{"compound": "amorphous WO3 with 4.1 OH per nm² (a model of tungsten's native oxide) versus amorphous SiO2 with 4.1 OH per nm²", "system": "initial uptake of MoCl5 after the inhibitor butylphosphonic acid (100 Pa; a full layer wherever it stays), precursor at 10 Pa", "method": "transition-state theory on HSE06-D3(BJ)//r2SCAN+rVV10 (no better than guessing on published processes)", "remark": "r2SCAN+rVV10 missed its lab check on sticking probabilities; first steps on ideal surfaces, not a film's selectivity; one patch of a glass that a learned potential made; the limits are for a further step that takes 1 s or no time; the slab has a lower form; this approach missed its lab check on selectivity; uptake on SiO2 is rough; uptake on oxidised W is rough", "lower limit of the base-10 logarithm of the rate of uptake on oxidised W relative to that on SiO2 at 250 °C": 1.9, "lower limit of the base-10 logarithm of the rate of uptake on oxidised W relative to that on SiO2 at 400 °C": 2.1, "lower limit of the base-10 logarithm of the rate of uptake on oxidised W relative to that on SiO2 at 550 °C": 2.2, "upper limit of log10 of the uptake rate on oxidised W over that on SiO2 at 250 °C": 4.2, "upper limit of log10 of the uptake rate on oxidised W over that on SiO2 at 400 °C": 4.2, "upper limit of log10 of the uptake rate on oxidised W over that on SiO2 at 550 °C": 3.9}